First-principles data

compound & symmetry & method & result \\
\hline
cubic GeSnO3 & Pm-3m & hybrid DFT (HSE06) & calculated bandgap 3.03 eV \\
monoclinic ordered BiInTe1.5S1.5 & Pm & r²SCAN+D3(BJ) & formation energy from the elements -0.45 eV/atom \\